Simulation summary

DFT-HSE06 gives S on Si's site near the interface of pseudomorphic Si0.75Ge0.25 on Si(001) (d = 2.1 Å into Si from interface 1, 4 bonded Si neighbours) (remark: one site in one model; shallow levels aren't counted) a lowest-energy charge state with the Fermi level at the Si$_{0.75}$Ge$_{0.25}$ valence band edge of 2 e and a stable charge state at the CBM of Si$_{0.75}$Ge$_{0.25}$ of 0.00 e.
HISS predicts that a Si dangling bond (backed by two Si and one O) with added S near the interface of SiO2 on Si0.75Ge0.25(001) strained to Si (Si$_{0.75}$Ge$_{0.25}$ side of interface 2, d = 0.8 Å) (remark: one site in one model; shallow levels aren't counted; a lower structure may be missing; the passivant also bonds to other atoms) has a lowest-energy charge state with the Fermi level at the Si$_{0.75}$Ge$_{0.25}$ valence band edge of 1 e and a stable charge state at the CBM of Si$_{0.75}$Ge$_{0.25}$ of -1 e.